Computed values

Compound & Space group & Case & Theory & Remark & Result \\
\hline
initially clean Mo(110) with 10.7 F atoms added per nm² & - & recoil ejection of F from the surface, T = 0 K, cell area A = 0.84 nm², outward recoil ⊥ surface, outermost F bound to 2 substrate Mo atoms & r²SCAN & this method missed its lab check on differences between elements' cohesive energies & unrelaxed binding energy of F (cost of removal as a neutral atom, all atoms fixed) 5.22 eV \\
amorphous SiO$_{2}$ with a surface OH density of 4.1 nm⁻² & - & gain peak (mostly the Si-O stretch of OH bonded to Si) in the infrared difference spectrum (after less before, reacting groups only, field normal to the surface, 20 cm-1 line width) of the step O-H* + SiH3(NiPr2) → O-SiH3* + HNiPr2, simulation cell of 1.5 nm² & r2SCAN+rVV10 & not checked against measurements; one small patch, and a learned potential made the glass; the product may have lower forms & IR intensity gained per cell (single-line equivalent at equal height) 1.9 km/mol \\
initially unpassivated ruthenium (10$\bar{1}$0) surface with nitrogen adsorbed to an areal density of 4.4 atoms/nm² & - & reaction NH3(g) → N(surface) + 3/2 H2(g), cell area 0.92 nm² & rev-vdW-DF2//r2SCAN+rVV10 & r2SCAN+rVV10 missed its lab check; r2SCAN+rVV10's magnetism here may be an artefact & coverage-averaged reaction energy, 0 → this coverage 0.05 eV \\
6L WSe$_{2}$ stack with AbA BcB CaC BcB CaC AbA stacking & - & site order: bottom to top, uppercase = anion & rev-vdW-DF2 & not checked against measurements & in-plane lattice parameter a constrained to the monolayer value 3.299 Å; potential step ΔV (upper minus lower vacuum) -160.5 mV; out-of-plane polarization P_2D (positive upward) -1.421 pC/m \\
zinc-blende ZnS & - & Pb$_{Zn}$, net magnetization 0 μB (q = +2), 1 μB (q = +1) & HSE06 & such values missed their lab check & Franck–Condon relaxation energy in charge state +2 after a vertical transition from charge state +1 0.52 eV; dimensionless Huang–Rhys coupling constant S for the defect relaxing in charge state +2 from its charge +1 geometry 16; effective phonon energy ħΩ in charge state +2, along the +2/+1 configuration coordinate 32 meV; Franck–Condon relaxation energy in charge state +1 after a vertical transition from charge state +2 0.60 eV; dimensionless Huang–Rhys coupling constant S for the defect relaxing in charge state +1 from its charge +2 geometry 19; effective phonon energy ħΩ in charge state +1, along the +2/+1 configuration coordinate 31 meV \\
Ti(OiPr)4 adsorbed on bare β-Si3N4(0001) & - & 0.67 intact molecules per nm² & r2SCAN+rVV10 & the surface is metastable, as it has a lower form & shortest interfacial Ti-N bond, adsorbate Ti to substrate N 2.00 Å; shortest interfacial O-Si bond, adsorbate O to substrate Si 1.68 Å; maximum change in Ti–O bond length upon adsorption 0.272 Å; maximum change in C–O bond length upon adsorption 0.083 Å; maximum change in C–H bond length upon adsorption 0.037 Å \\
rutile stannic oxide & P4$_{2}$/mnm & Sb$_{Sn}$, charge state +1 & HSE06 (partly with r2SCAN force constants) + T-matrix & not checked against measurements; the defect's scattering is probably a little low; a charged defect's resonance can depend on the cell's size & minimum resonant phonon-scattering frequency, sharp or broad, from the phase shifts δ(ω) 7.9 THz \\
aluminium & Fm$\bar{3}$m & randomly distributed substitutional Ga on Al sites, c = 25.0/100 per lattice site & r2SCAN on PBEsol geometries & a cell changed shape, which a film might not allow & N(E$_{F}$) 0.39 states/(eV atom) \\
the reaction (Cp)* → cyclo[CCHCHCHCH]* + H* on Si-terminated hexagonal MoSi2(10-11) & - & - & rev-vdW-DF2 & - & breaking C-H bond distance at the TS 1.60 Å; ν‡ (magnitude of the imaginary frequency, fixed slab) 1104 cm⁻¹; q$_{ads}$(TS), net Bader charge -1.49 e; ZPE correction to the forward barrier -0.16 eV \\
Al on Zn's site near the interface of amorphous Al2O3 on ZnO(11-20) & - & distance from interface 1 into the ZnO: 2.3 Å & HSE06 & one site in one model; shallow levels aren't counted & charge state with the lowest formation energy at every Fermi level in the ZnO gap 1 e \\
V_N carrying 2 extra H atoms near the Si$_{3}$N$_{4}$ interface with the polar faces of GaN & - & d = 6.0 Å into GaN, interface 2: N-polar GaN(000$\bar{1}$)/Si$_{3}$N$_{4}$ & HSE06 & one site in one model & total spin magnetization in charge state 0 1 μ_B; maximum on-site spin moment from Hirshfeld partitioning, on Ga, charge state 0 0.17 μ_B \\
bare wurtzite ZnO(10-10) & - & surface O atom (bonded to 2 Zn, and to Si of the adsorbate; 0.2 Å above the adsorbate-free surface's top heavy atom) beside reacted SiH2I2 (split into H2ISi (on O and Zn) and I (on Zn)), coverage 0.75 per nm² & PBEsol ΔSCF on r2SCAN+rVV10 geometries & its lab check passed, but had no case like this; other products may be lower & O 1s binding energy (referenced to the vacuum level of the adsorbate-free surface, calibrated to one measured line) 536.61 eV; O 1s BE shift from the substrate signal 0.99 eV \\
Co(tmeda)Cl2 adsorbed on Si-terminated CoSi2(111) precovered with 6.1 I per nm² & - & 1.49 nm² cell, tmeda: tetramethylethylenediamine & rev-vdW-DF2 & this method missed its lab check on clean surfaces; an adsorbed state may be short-lived & adsorption energy ΔE$_{ads}$ (exothermic negative) -0.37 eV \\
monoclinic zirconium oxide & - & Sc$_{Zr}$-H$_{i}$ pair, charge -1, spin 1/2, about C1 symmetry, nucleus: O with 1 H at 0.98 Å, 1 Sc at 2.14 Å and 2 Zr at 2.22 to 2.24 Å, 2.22 Å from the atom with the most spin & PBEsol on HSE06 geometries & this charge is never the stable one & isotropic hyperfine parameter a for ¹⁷O -2.53 MHz; ¹⁷O dipolar hyperfine coupling T (A∥ = a$_{iso}$ + 2T) -2.92 MHz; electric quadrupole interaction constant eQV_zz/h of O-17 -5.68 MHz; atomic spin population (Voronoi partitioning) 0.021 electrons \\
adsorbate-free Cu(111) & - & one impact of a neutral 50 eV Ar atom, 0° incidence along the surface normal, b = 0.71 Å and b = 1.90 Å for two top-layer Cu atoms, T$_{s}$ = 0 K & PBEsol molecular dynamics & not checked against measurements; one trajectory, not a mean & number of bonds newly made in the slab between the atoms left, after relaxation 10 \\
amorphous In-Ga-Zn oxide (In:Ga:Zn = 3:2:1) & - & Ga atom (bonded to 5 O at 1.82 to 2.05 Å), defect-free, quenched sample 7 & r²SCAN & such values missed their lab check; a learned potential made the glass & NQCC C_Q for Ga-71 10.9 MHz; η$_{Q}$ 0.87 \\